First-principles data

gallium nitride GaN, fluorine replacing nitrogen next to a vacant gallium site, Cs geometry, charge q = +1; RPBE at r2SCAN's lattice (remark: the ground state's spin is unsure); mean F–Ga distance (defect F to 3 Ga neighbours) 2.102 Å